[r2SCAN+rVV10 shifted to the HSE06 gap] triclinic VSbO₂F₆ (P1̄, #2): lowest photon energy with direct absorption coefficient α_dir ≥ 1 μm⁻¹ = 5.08 eV, calculated E_onset − E_g = 0.29 eV, lowest photon energy with direct absorption coefficient α_dir ≥ 10 μm⁻¹ = 5.10 eV, direct absorption coefficient at 589 nm = 0.00 per μm, η_max of an ideal 0.5 μm thick solar cell (direct transitions only) = 0.0 %
[r2SCAN+U shifted to the HSE06 gap] Ba5Mn3O12F (P63/m): lowest photon energy with direct absorption coefficient α_dir ≥ 1 μm⁻¹ = 3.65 eV, calculated E_onset − E_g = 0.01 eV, lowest photon energy with direct absorption coefficient α_dir ≥ 10 μm⁻¹ = 3.86 eV, direct absorption coefficient at 589 nm = 0.00 per μm, η_max of an ideal 0.5 μm thick solar cell (direct transitions only) = 0.7 %
[r2SCAN+rVV10 shifted to the HSE06 gap] rhombohedral SrLiTeBr (R3̄m, #166): lowest photon energy with direct absorption coefficient α_dir ≥ 1 μm⁻¹ = 4.07 eV, calculated E_onset − E_g = 0.42 eV, lowest photon energy with direct absorption coefficient α_dir ≥ 10 μm⁻¹ = 4.42 eV, direct absorption coefficient at 589 nm = 0.00 per μm, η_max of an ideal 0.5 μm thick solar cell (direct transitions only) = 0.0 %
[r2SCAN shifted to the HSE06 gap] hexagonal Pr₂O₃ (remark: 4f levels left out): lowest photon energy with direct absorption coefficient α_dir ≥ 1 μm⁻¹ = 5.77 eV, calculated E_onset − E_g = 0.59 eV, lowest photon energy with direct absorption coefficient α_dir ≥ 10 μm⁻¹ = 5.93 eV, direct absorption coefficient at 589 nm = 0.00 per μm, η_max of an ideal 0.5 μm thick solar cell (direct transitions only) = 0.0 %
[r2SCAN+rVV10 shifted to the HSE06 gap] trigonal AgYSrBr₆ (P3̄1c, #163): lowest photon energy with direct absorption coefficient α_dir ≥ 1 μm⁻¹ = 4.79 eV, calculated E_onset − E_g = 0.11 eV, lowest photon energy with direct absorption coefficient α_dir ≥ 10 μm⁻¹ = 4.95 eV, direct absorption coefficient at 589 nm = 0.00 per μm, η_max of an ideal 0.5 μm thick solar cell (direct transitions only) = 0.0 %
[r2SCAN shifted to the HSE06 gap] orthorhombic Au₂La₄O₉ (Pbcn, #60): lowest photon energy with direct absorption coefficient α_dir ≥ 1 μm⁻¹ = 3.93 eV, calculated E_onset − E_g = 0.25 eV, lowest photon energy with direct absorption coefficient α_dir ≥ 10 μm⁻¹ = 4.33 eV, direct absorption coefficient at 589 nm = 0.00 per μm, η_max of an ideal 0.5 μm thick solar cell (direct transitions only) = 0.1 %
[r2SCAN+U shifted to the HSE06 gap] tetragonal USrRbO₄ (I4mm, #107): lowest photon energy with direct absorption coefficient α_dir ≥ 1 μm⁻¹ = 5.21 eV, calculated E_onset − E_g = 1.52 eV, lowest photon energy with direct absorption coefficient α_dir ≥ 10 μm⁻¹ = 5.62 eV, direct absorption coefficient at 589 nm = 0.00 per μm, η_max of an ideal 0.5 μm thick solar cell (direct transitions only) = 0.0 %
[r2SCAN shifted to the HSE06 gap] tetragonal LaOF (P4/nmm, #129): lowest photon energy with direct absorption coefficient α_dir ≥ 1 μm⁻¹ = 6.64 eV, calculated E_onset − E_g = 0.27 eV, lowest photon energy with direct absorption coefficient α_dir ≥ 10 μm⁻¹ = 6.78 eV, direct absorption coefficient at 589 nm = 0.00 per μm, η_max of an ideal 0.5 μm thick solar cell (direct transitions only) = 0.0 %
[r2SCAN+rVV10 shifted to the HSE06 gap] rhombohedral ThH₂I₂ (R3̄m, #166): lowest photon energy with direct absorption coefficient α_dir ≥ 1 μm⁻¹ = 3.04 eV, calculated E_onset − E_g = 0.01 eV, lowest photon energy with direct absorption coefficient α_dir ≥ 10 μm⁻¹ = 3.50 eV, direct absorption coefficient at 589 nm = 0.00 per μm, η_max of an ideal 0.5 μm thick solar cell (direct transitions only) = 4.0 %
[r2SCAN shifted to the HSE06 gap with spin–orbit coupling] Na3Ac2BiS6 (C2/m): lowest photon energy with direct absorption coefficient α_dir ≥ 1 μm⁻¹ = 3.01 eV, calculated E_onset − E_g = 0.11 eV, lowest photon energy with direct absorption coefficient α_dir ≥ 10 μm⁻¹ = 3.07 eV, direct absorption coefficient at 589 nm = 0.00 per μm, η_max of an ideal 0.5 μm thick solar cell (direct transitions only) = 4.3 %
[r2SCAN+rVV10 shifted to the HSE06 gap] AlNSCl3 (P21/c): lowest photon energy with direct absorption coefficient α_dir ≥ 1 μm⁻¹ = 3.62 eV, calculated E_onset − E_g = 0.05 eV, lowest photon energy with direct absorption coefficient α_dir ≥ 10 μm⁻¹ = 3.63 eV, direct absorption coefficient at 589 nm = 0.00 per μm, η_max of an ideal 0.5 μm thick solar cell (direct transitions only) = 0.8 %
[r2SCAN+U shifted to the HSE06 gap] UO(AsO4) (C2/c): lowest photon energy with direct absorption coefficient α_dir ≥ 1 μm⁻¹ = 4.96 eV, calculated E_onset − E_g = 1.21 eV, lowest photon energy with direct absorption coefficient α_dir ≥ 10 μm⁻¹ = 5.31 eV, direct absorption coefficient at 589 nm = 0.00 per μm, η_max of an ideal 0.5 μm thick solar cell (direct transitions only) = 0.0 %
[r2SCAN+U shifted to the HSE06 gap] monoclinic ScCeNa₂Cl₈ (P2/m, #10): lowest photon energy with direct absorption coefficient α_dir ≥ 1 μm⁻¹ = 5.72 eV, calculated E_onset − E_g = 1.54 eV, lowest photon energy with direct absorption coefficient α_dir ≥ 10 μm⁻¹ = 6.61 eV, direct absorption coefficient at 589 nm = 0.00 per μm, η_max of an ideal 0.5 μm thick solar cell (direct transitions only) = 0.0 %
[r2SCAN shifted to the HSE06 gap] fergusonite NbLuO₄ (C2/c, #15): lowest photon energy with direct absorption coefficient α_dir ≥ 1 μm⁻¹ = 5.41 eV, calculated E_onset − E_g = 0.18 eV, lowest photon energy with direct absorption coefficient α_dir ≥ 10 μm⁻¹ = 5.64 eV, direct absorption coefficient at 589 nm = 0.00 per μm, η_max of an ideal 0.5 μm thick solar cell (direct transitions only) = 0.0 %
[r2SCAN shifted to the HSE06 gap] Ag2SnF6 (P42/mnm): lowest photon energy with direct absorption coefficient α_dir ≥ 1 μm⁻¹ = 3.80 eV, calculated E_onset − E_g = 0.56 eV, lowest photon energy with direct absorption coefficient α_dir ≥ 10 μm⁻¹ = 5.70 eV, direct absorption coefficient at 589 nm = 0.00 per μm, η_max of an ideal 0.5 μm thick solar cell (direct transitions only) = 0.5 %
[r2SCAN shifted to the HSE06 gap] orthorhombic Ta₂CaBaO₇ (Immm, #71): lowest photon energy with direct absorption coefficient α_dir ≥ 1 μm⁻¹ = 4.80 eV, calculated E_onset − E_g = 0.94 eV, lowest photon energy with direct absorption coefficient α_dir ≥ 10 μm⁻¹ = 5.16 eV, direct absorption coefficient at 589 nm = 0.00 per μm, η_max of an ideal 0.5 μm thick solar cell (direct transitions only) = 0.0 %